ωB97X-D3(BJ) run on gas-phase silylation Cu(P(CH3)3)Cp + SiH4 → Cu(P(CH3)3)(SiH3) + CpH finished: new Cu–Si bond length in the first product = 2.30 Å, Cu-Si Mayer BO (bond formed, product 1) = 0.96, Hirshfeld charge of Cu in the first product = 0.14 e, d(H–C) of the new bond in the second product = 1.11 Å, BO_Mayer(H–C) of the new bond in product 2 = 0.92
ωB97X-D3(BJ) run on gas-phase silylation Cu(Me-amd) + SiH4 → Cu(SiH3) + HMe-amd, HMe-amd: N,N'-dimethylacetamidine, Me-amd: N,N'-dimethylacetamidinate finished: new Cu–Si bond length in the first product = 2.25 Å, Cu-Si Mayer BO (bond formed, product 1) = 1.07, Hirshfeld charge of Cu in the first product = 0.23 e, d(H–N) of the new bond in the second product = 1.00 Å, BO_Mayer(H–N) of the new bond in product 2 = 0.97